pristine RuAl(110), N atom (bonded to 2 Ru and Al of the surface) of reacted NO (split into N (on Al and Ru) and O (on Al and Ru)), adsorbate coverage of 1.00 per nm² / r2SCAN+rVV10 (remark: other products may be lower) / shortest adsorbate–surface N–Ru distance 1.83 Å / longest N–Ru(surf) bond length 1.87 Å / N–Al bond length to the surface 2.01 Å / vertical offset Δz from the highest non-H atom of the pre-adsorption surface 1.1 Å